Computed values

AgCuAlGaTe<sub>4</sub> [I-4]; SCAN; volume 28.5 Å³/atom
Sr2HfSe4 [I4/mmm]; DFT-PBEsol; minimum optical phonon frequency ω<sub>min</sub> at the Γ point (imaginary modes negative) -51.99 cm⁻¹
NiZnGa [Imma]; DFT (LDA); electronic DOS in a window of about ±0.2 eV centered on the Fermi energy 0.354 states/eV per atom
SrPd<sub>2</sub>Ga [R-3m]; MACE-MPA-0 (machine-learned potential); bulk elastic modulus 50 GPa
Sc<sub>2</sub>VC<sub>2</sub> [C2/c]; DFT (r2SCAN); heat of formation -0.71 eV per atom
Al<sub>3</sub>GaO<sub>4</sub> [P1]; DFT-PBEsol; bulk elastic modulus 97 GPa
K2In2SiGe3O12 [P1]; hybrid DFT (HSE06); heat of formation -1.94 eV per atom
CaSnN2 [P4/nmm]; DFT (LDA) (remark: doubtful); hole effective mass (harmonic mean over directions) 0.659 m_0
NbNiCo<sub>4</sub> [F-43m]; hybrid DFT (HSE06) (remark: doubtful); volume 12.3 Å³/atom
WPt<sub>2</sub>Ni [Pmmm]; SOGGA; polycrystalline shear wave velocity 2.779 km/s; Θ<sub>D</sub> (elastic) 384.8 K
Sc4BiSb3Se4 [I4mm]; OFR2; electronic DOS in a window of about ±0.4 eV centered on the Fermi energy 0.446 states/eV per atom
Ba<sub>2</sub>Zn<sub>2</sub>SiPb [P-6m2]; r²SCAN+rVV10; volume 29.5 Å³/atom
HfFeIrTl [F-43m]; DFT-PBEsol (remark: without LO-TO splitting); maximum zone-center phonon frequency (no LO-TO splitting) 195 cm⁻¹
Sr2Ca2SiGeO8 [C2]; MACE-MPA-0 (machine-learned potential); heat of formation -2.93 eV per atom
Ni<sub>2</sub>Zn<sub>2</sub>Ge [P-3m1]; LDA+SOC (remark: doubtful: the average over energy may be far from the value at the Fermi level itself, and can even change the other way); electronic DOS in a window of about ±0.2 eV centered on the Fermi energy 0.438 states/eV per atom
ZnGa<sub>2</sub>SiAs<sub>4</sub> [I-42m], biaxial ε<sub>∥</sub> = -1%, (100) plane; HISS; calculated direct band gap 2.080 eV; strain energy 1.933 meV per atom; mean biaxial stress (tension positive) -1.438 GPa
CuPt<sub>3</sub> [Pmmm]; PET-OMAD-S (machine-learned potential); heat of formation -0.06 eV per atom
Pb<sub>3</sub>Cl<sub>3</sub>I<sub>2</sub>Br [R3]; hybrid DFT (HSE06); calculated E<sub>g</sub> 3.41 eV
ZrAl<sub>2</sub> [P6/mmm], -4.5% [1-100] uniaxial strain; vdW-DF3-opt2; electronic DOS in a window of about ±0.2 eV centered on the Fermi energy 0.373 states/eV per atom; mean Fermi velocity ⟨v<sub>F</sub>⟩ 6.401 10⁵ m/s; tension-positive uniaxial stress -9.316 GPa
Li<sub>2</sub>Lu<sub>2</sub>STe<sub>3</sub> [C2]; hybrid DFT (HSE06) (remark: doubtful); hole effective mass (harmonic mean over directions) 1.649 m_0
ZrNbMoIr [F-43m]; hybrid DFT (HSE06); heat of formation -0.56 eV per atom
monoclinic SnHg2TeSSe [P2_1], pressurized to 1 GPa; CAM-B3LYP; calculated E<sub>g</sub> 2.98 eV
Ti<sub>2</sub>Ru [P4/mmm]; DFT (r2SCAN); unit cell dimension a 3.066 Å; cell length c 9.756 Å; volumetric mass density 7.127 g cm⁻³; mean distance to the closest neighbouring atom 2.674 Å; minimum distance from Ru to any other atom 2.636 Å
RbMg<sub>4</sub>Sb<sub>3</sub> [P4/mmm]; DFT-PBEsol; c<sub>13</sub> 9.96 GPa; c<sub>33</sub> 33.34 GPa; c<sub>44</sub> 6.41 GPa; Hill-averaged Poisson ratio 0.271; polycrystalline longitudinal elastic wave velocity v<sub>l</sub> 3.256 km/s; polycrystalline shear wave velocity 1.825 km/s